Calculated properties

Y6S3Te2Se4 (P1) by r2SCAN+rVV10 (remark: doubtful: it includes the strain energy of another functional's geometry) => energy of mixing from Y2SSe2 and Y2STe2 in the R3m structure 13.50 meV/atom
Y6S3Te5Se (Cm) by r2SCAN+rVV10 (remark: doubtful: it includes the strain energy of another functional's geometry) => energy of mixing from Y2SSe2 and Y2STe2 in the R3m structure 13.69 meV/atom